{"formula": "iron diboride", "sg": "Pnma", "case": "+1% biaxial strain in the (010) plane", "xc": "BLYP", "theoretical Eg^dir [eV]": 0.560}
{"formula": "PbHgTe2", "sg": "P3m1", "xc": "DFT (PBE)", "heat of formation [eV atom⁻¹]": -0.19}